Relaxed structures from a DFT study of an ordered monolayer of the phosphonic acid C4H11O3P (R-PO(OH)2 → RPO3H* + ½ H2, R = butyl) on bare Ta(110)

They can include metastable forms, forms that only their symmetry keeps from distorting, and reference structures, such as a clean host or a free molecule. Many lattices were held, and may come from another functional. Learned potentials proposed many of the starting structures, and made any amorphous part.

A slab (8 C, 20 H, 6 O, 2 P and 20 Ta atoms), relaxed in rev-vdW-DF2 with the first 10 atoms held:
56
Lattice="6.6556 5.3786 0 -3.8032 2.6893 0 0 0 36" pbc="T T F"
Ta -1.902 1.345 1
Ta 0.951 1.345 1
Ta 0 4.034 1
Ta 2.852 4.034 1
Ta 1.902 6.723 1
Ta 0 0 3.329
Ta -0.951 2.689 3.329
Ta 1.902 2.689 3.329
Ta 0.951 5.379 3.329
Ta 3.803 5.379 3.329
Ta 0.946 1.351 5.636
Ta 0.006 4.027 5.627
Ta 2.861 4.029 5.631
Ta 1.898 6.723 5.627
Ta 4.749 6.725 5.663
Ta -0.04 0.038 7.855
Ta -0.9 2.673 7.915
Ta 1.889 2.731 8.001
Ta 3.808 5.311 8.049
Ta 0.986 5.371 7.978
O -2.445 2.558 9.656
O 2.127 2.537 10.153
O 3.828 5.497 10.191
O 0.858 5.62 10.167
H 0.843 3.142 10.718
H 1.663 6.769 10.849
P 3.823 6.915 10.773
P -0.343 5.015 10.907
O -0.012 3.501 11.157
O 2.399 7.262 11.357
H -0.773 1.555 11.947
C -1.81 1.759 12.234
H -1.877 2.84 12.445
H 3.094 4.086 12.463
C 3.144 2.987 12.554
H 2.11 2.656 12.774
H 4.652 5.284 13.34
C 4.494 6.362 13.503
H 0.431 4.129 13.599
H 1.258 5.693 13.586
C 0.265 5.217 13.684
H 3.433 6.511 13.775
H -0.202 1.343 14.337
C -1.259 1.461 14.649
H -1.413 2.548 14.794
H 2.451 2.389 15.102
C 3.463 2.836 15.055
H 3.314 3.926 15.156
H 5.377 5.031 15.867
C 5.169 6.108 15.969
H 0.593 3.902 16.172
C 0.5 5 16.217
H 1.521 5.417 16.197
H 4.127 6.217 16.314
H -0.831 1.12 16.764
H 0.052 5.261 17.188

A slab (8 C, 20 H, 6 O, 2 P and 20 Ta atoms), relaxed in rev-vdW-DF2 with the first 10 atoms held:
56
Lattice="6.6556 5.3786 0 -3.8032 2.6893 0 0 0 36" pbc="T T F"
Ta -1.902 1.345 1
Ta 0.951 1.345 1
Ta 0 4.034 1
Ta 2.852 4.034 1
Ta 1.902 6.723 1
Ta 0 0 3.329
Ta -0.951 2.689 3.329
Ta 1.902 2.689 3.329
Ta 0.951 5.379 3.329
Ta 3.803 5.379 3.329
Ta 0.932 1.33 5.633
Ta 0.004 4.052 5.613
Ta 2.859 4.052 5.627
Ta 4.743 6.705 5.641
Ta 1.906 6.727 5.66
Ta -0.931 2.663 7.753
Ta 1.871 2.728 7.906
Ta 0.935 5.394 8.01
Ta 3.808 5.374 8.132
Ta 2.857 8.028 8.15
O 1.845 2.47 10.08
O -3.439 2.597 10.24
O 0.601 5.268 10.192
O 3.81 5.49 10.233
H 0.375 2.731 10.46
O -0.594 3.059 10.553
P -0.685 4.633 10.748
P 3.408 6.703 11.097
H 1.378 6.048 11.219
O 2.072 6.399 11.886
H -1.084 1.363 12.047
C -2.087 1.532 12.466
C -0.882 5.006 12.499
H 2.945 3.421 12.563
H 1.879 2.025 12.731
H -2.139 2.589 12.778
H 1.1 4.753 13.344
H 0.104 3.282 13.378
H 4.379 4.944 13.353
C 0.076 4.378 13.513
C 4.336 5.997 13.675
H 3.333 6.174 14.101
H -0.251 0.72 14.293
C 5.403 6.238 14.747
C -0.369 4.709 14.94
H 3.347 3.116 15.04
H -1.3 1.915 15.071
H -1.39 4.312 15.099
H 1.56 6.953 15.669
H 1.589 4.561 15.89
H 0.629 3.069 15.983
C 0.567 4.169 16.019
C 5.262 5.321 15.96
H 4.276 5.444 16.439
H 6.031 5.534 16.72
H 0.223 4.454 17.025

A slab (8 C, 20 H, 6 O, 2 P and 20 Ta atoms), relaxed in rev-vdW-DF2 with the first 10 atoms held:
56
Lattice="6.6556 5.3786 0 -3.8032 2.6893 0 0 0 36" pbc="T T F"
Ta -1.902 1.345 1
Ta 0.951 1.345 1
Ta 0 4.034 1
Ta 2.852 4.034 1
Ta 1.902 6.723 1
Ta 0 0 3.329
Ta -0.951 2.689 3.329
Ta 1.902 2.689 3.329
Ta 0.951 5.379 3.329
Ta 3.803 5.379 3.329
Ta 0.012 4.029 5.617
Ta 2.831 4.011 5.59
Ta 0.961 1.333 5.672
Ta -1.896 1.362 5.662
Ta 1.895 6.735 5.662
Ta 3.729 5.332 7.769
Ta -0.887 2.755 7.89
Ta -3.77 2.704 8.01
Ta 0.979 5.305 8.019
Ta 1.897 2.73 8.083
O 5.038 5.491 9.564
O -2.242 2.546 9.791
O 0.865 5.659 10.19
O 2.142 2.607 10.28
P 4.507 6.572 10.548
H 2.274 6.03 10.665
H 0.809 3.245 10.907
P -0.318 5.132 11.023
O 3.134 6.181 11.206
O 0.027 3.647 11.423
H -0.07 1.379 11.707
C -1.094 1.113 12.004
H 5.583 5.412 12.241
H 3.133 4.333 12.406
C 3.287 3.262 12.614
H -1.761 2.965 12.929
H 2.328 2.879 13.013
C -1.583 1.915 13.215
H 1.567 6.081 13.237
H 4.099 6.891 13.549
C 0.598 5.738 13.644
H 0.714 4.659 13.849
H 0.385 2.272 14.017
C -0.581 1.866 14.369
H -0.387 0.812 14.643
H 3.994 4.872 14.73
C 4.097 3.793 14.946
H 3.11 3.467 15.327
H -1.237 3.702 15.35
C -1.053 2.643 15.598
H 2.347 6.597 15.673
H -1.994 2.228 15.995
C 1.355 6.268 16.024
H 1.436 5.203 16.296
H -0.308 2.612 16.41
H 4.922 4.142 16.94

A slab (8 C, 20 H, 6 O, 2 P and 28 Ta atoms), relaxed in rev-vdW-DF2 with the first 14 atoms held:
64
Lattice="8.5572 8.0679 0 -3.8032 2.6893 0 0 0 36" pbc="T T F"
Ta -1.902 1.345 1
Ta 0.951 1.345 1
Ta 0 4.034 1
Ta 2.852 4.034 1
Ta 1.902 6.723 1
Ta 4.754 6.723 1
Ta 3.803 9.412 1
Ta 0 0 3.329
Ta -0.951 2.689 3.329
Ta 1.902 2.689 3.329
Ta 0.951 5.379 3.329
Ta 3.803 5.379 3.329
Ta 2.852 8.068 3.329
Ta 5.705 8.068 3.329
Ta -1.895 1.364 5.632
Ta 1.909 6.734 5.649
Ta 3.798 9.401 5.63
Ta 0.956 1.356 5.659
Ta -0.015 4.019 5.657
Ta 2.85 4.036 5.67
Ta 4.742 6.708 5.659
Ta 0.941 5.377 7.747
Ta -3.79 2.68 7.794
Ta 5.693 8.08 7.782
Ta -0.986 2.653 8.134
Ta 1.898 2.683 8.131
Ta 3.776 5.378 8.114
Ta 2.874 8.088 8.108
O 1.739 2.849 10.217
O 2.686 8.232 10.175
O -0.831 2.55 10.276
O 3.904 5.273 10.273
P 0.514 2.395 11.031
H -2.311 3.124 11.012
P 5.256 5.205 11.024
H 2.392 5.935 11.132
O 0.734 0.888 11.494
O 1.684 6.436 11.636
H 4.79 7.305 11.872
H 0.078 4.386 12.168
H 3.474 9.524 12.332
C 5.159 6.387 12.371
C 0.361 3.377 12.523
H 2.473 3.788 12.783
H -0.499 2.977 13.092
H 4.367 6.069 13.073
C 6.485 6.676 13.086
H 6.083 8.779 13.334
C 1.615 3.458 13.399
H 2.982 8.493 13.694
H 1.872 2.455 13.786
H -0.049 0.332 13.965
C 6.384 7.924 13.969
H 1.124 5.414 14.153
C 1.411 4.43 14.564
H 5.571 7.789 14.707
C 7.691 8.252 14.69
H 3.506 4.958 14.875
H 0.555 4.084 15.173
H -0.962 1.102 15.292
H 4.184 10.126 15.37
C 2.644 4.581 15.452
H 2.942 3.617 15.896
H 2.459 5.287 16.276

A slab (8 C, 20 H, 6 O, 2 P and 28 Ta atoms), relaxed in rev-vdW-DF2 with the first 14 atoms held:
64
Lattice="8.5572 8.0679 0 -3.8032 2.6893 0 0 0 36" pbc="T T F"
Ta -1.902 1.345 1
Ta 0.951 1.345 1
Ta 0 4.034 1
Ta 2.852 4.034 1
Ta 1.902 6.723 1
Ta 4.754 6.723 1
Ta 3.803 9.412 1
Ta 0 0 3.329
Ta -0.951 2.689 3.329
Ta 1.902 2.689 3.329
Ta 0.951 5.379 3.329
Ta 3.803 5.379 3.329
Ta 2.852 8.068 3.329
Ta 5.705 8.068 3.329
Ta 0.937 1.333 5.633
Ta -0.006 4.022 5.599
Ta 3.821 9.451 5.598
Ta -1.908 1.37 5.666
Ta 2.866 4.039 5.665
Ta 1.905 6.702 5.694
Ta 4.752 6.713 5.677
Ta 1.931 2.614 7.816
Ta 2.912 8.166 7.802
Ta 0.922 5.253 7.926
Ta -0.942 2.738 7.96
Ta 3.805 5.349 8.014
Ta 8.521 8.088 8.03
Ta 5.635 8.166 8.07
O 5.448 5.306 9.671
O 2.274 5.508 9.721
O -0.174 0.208 10.26
O 5.8 8.215 10.26
O -1.432 2.361 10.583
H -2.369 2.749 10.561
P 2.096 6.804 10.557
H 4.215 7.435 10.811
P 7.08 8.838 10.841
H 3.714 3.727 11.231
O 3.426 7.136 11.354
C 0.852 6.502 11.809
H 1.256 4.382 11.97
H 4.573 4.719 12.434
H 3.787 9.224 12.544
C 1.083 5.239 12.646
C 7.073 8.636 12.633
H 5.869 6.843 12.735
H -1.001 4.765 12.901
H -0.52 0.963 13.001
H 6.282 9.293 13.041
C 6.867 7.182 13.067
H 1.994 5.356 13.261
C -0.118 4.937 13.544
H 0.373 2.839 13.85
H -0.351 5.824 14.162
C 0.115 3.728 14.448
H 3.632 7.528 14.431
C 7.002 6.972 14.576
H 1.919 7.901 14.725
H 4.211 9.971 14.898
H -0.778 3.488 15.046
C 2.95 8.206 14.973
H 0.948 3.908 15.147
H 6.295 7.634 15.11
H 3.095 8.047 16.053
